Computed values

According to WC, AlBSb2 (I-42d, No. 122) (remark: doubtful: it includes the strain energy of another functional's geometry) has an energy of mixing from AlSb and BSb in the P42/mnm structure of 179.9 meV/atom.